Computed values

Compound & Space group & System & Method & Result \\
\hline
ordered ZnSn$_{0.5}$Si$_{0.5}$O$_{3}$ & R3, #146 & - & PBEsol & ρ 6.284 g/cm3; mean distance to the closest neighbouring atom 1.867 Å; a-axis length 5.076 Å; lattice constant c 13.27 Å; average nearest-neighbor distance at the 6-coordinate Si site 1.814 Å \\
ordered Ge$_{0.3125}$Si$_{0.6875}$ & Pm, #6 & +1% biaxial strain in the (001) plane, other dimensions held & GFN1-xTB (tight binding) & calculated bandgap 0.41 eV \\
2H-tungsten(IV) selenide & - & at 6 GPa & GFN1-xTB (tight binding) & wavenumber of the lowest-lying optical phonon at the Brillouin zone centre (negative if imaginary) 39.78 cm-1 \\
ScGaO3 & R32 & - & r2SCAN & formation enthalpy -2.91 eV per atom \\
ordered Zr$_{0.25}$Ti$_{0.75}$O$_{2}$ & C222, #21 & +0.5% uniaxial strain along [010] & PBE & strain-induced change in total energy 0.068 meV/atom; uniaxial stress σ (positive in tension) 0.520 GPa \\
trigonal platinum dibismuthide & P31m, #157 & +2.4% biaxial strain in the (0001) plane, other dimensions held & PBEsol & electronic density of states near the Fermi level (within about 0.2 eV) 0.458 states/eV per atom \\
FeAu$_{2}$Ni & P4/mmm, #123 & - & PBE & electronic density of states near the Fermi level (within about 0.2 eV) 0.749 states/eV per atom; mean carrier speed at the Fermi energy 3.775 10⁵ m/s; DOS spin polarization near E$_{F}$ -46.88 %; highest spin magnetic moment among all atomic sites 2.952 μ_B \\
NiPd & R-3m & - & r2SCAN & magnetic moment per atom 0.56 μ_B/atom \\